First-principles data

| formula | symmetry | case | method | result |
|---|---|---|---|---|
| SeTeZr | - | nanosheet | GGA-PBEsol | mean distance to the nearest neighbour 2.739 Å; height between the outermost atoms 3.381 Å; lattice constant a 3.813 Å; mean distance from the Zr site to its 6 nearest neighbours 2.780 Å |
| WMo3N4 | P63mc | at 5 GPa | WC | density of states within about 0.4 eV of the Fermi level 0.396 states/eV per atom |
| Ni3SiW2 | P63/mmc, No. 194 | -1% strain applied along the [0001] axis | r2SCAN+rVV10 | volume 11.8 Å³ per atom |
| Al2AsP | R3m, No. 160 | at 4 GPa | GGA-PBEsol | hole mass (harmonic mean over directions) 0.291 m_e |
| Ga2N5Sc2Y | Imm2, No. 44 | -0.8% strain applied along the [001] axis | r²SCAN | hole mass (harmonic mean over directions) 0.437 m_e; energy relative to the unstrained cell 0.734 meV/atom; uniaxial stress, positive in tension -2.652 GPa |
| GeMn5NiSn | Amm2, No. 38 | -0.5% strain applied along the [001] axis | GGA-PBE | lattice constant a 4.213 Å; lattice constant b 5.340 Å; lattice constant c 9.169 Å; density 8.447 g/cm³; mean distance to the nearest neighbour 2.507 Å; shortest distance from Ni to its first shell of neighbours 2.514 Å |
| BaTe3 | P-421m, No. 113 | -1.2% strain applied along the [100] axis | GGA-PBEsol | energy relative to the unstrained cell 0.454 meV/atom; uniaxial stress, positive in tension -0.367 GPa |
| Co5NbRuTa | Pmm2, No. 25 | at 7.5 GPa | GGA-PBEsol | volume 11.7 Å³ per atom |